the sodium sulfate-V(111) surface (terminated by Na over O, from the bulk band edges) was studied in HSE06, where its E_vac − E_VBM equals 6.34 eV. Within r²SCAN+rVV10, schmitterite (UTeO5) (space group Pbcm) is found to have a closest U–O contact distance of 1.79 Å and a closest Te–O contact distance of 1.91 Å.